Computed values

## NiRu$_{4}$Ir in Amm2, no. 38, 193Ir Mössbauer resonance
r2SCAN results
QS(Ir): 0.22 mm/s
EFG V$_{zz}$ (Ir): 1.43 ×10²¹ V/m²
η$_{Q}$(Ir): 0.09

## TiPt$_{5}$Si in P4/mmm, no. 123
r2SCAN results
minimum unscreened ħω_p over polarizations: 2.78 eV
ħω of the lowest plasmon: 22.98 eV
spectral width of the indefinite-permittivity range: 0.00 eV

## Ca3VN3 in Cmcm, S on N's site, site 8g at 0.19 0.62 0.25, in the growth that favours it most
r2SCAN with HSE06 band edges results
formation energy at the VBM for charge state +1: 0.82 eV

## LiRuO4 in Cmcm
r2SCAN results
D$_{sw}$: 180 meV Å²
exchange stiffness: 0.94 pJ/m

## BC8 silicon
HSE06+SOC results
thermopower S (undoped, T = 300 K): -13 μV K⁻¹
thermopower S (undoped, T = 600 K): 4 μV K⁻¹
thermopower S (undoped, T = 900 K): 5 μV K⁻¹

## CaCuPtO$_{4}$ in C2/c, no. 15
r2SCAN results
effective mass of electrons: 6.00 m₀

## Mg$_{2}$Au$_{2}$Ga$_{3}$ in C2/m, no. 12
r2SCAN results
EFG V$_{zz}$ (Au): -6.73 ×10²¹ V/m²
η$_{Q}$(Au): 0.47

## Bi$_{2}$GeO$_{5}$(110) (Cmc2$_{1}$)/LaAsTe(100) (Pnma)
r2SCAN+rVV10 with HSE06 band edges results
remark: this method missed its lab check
conduction band discontinuity ΔE$_{c}$ (positive if higher in Bi$_{2}$GeO$_{5}$): 0.11 eV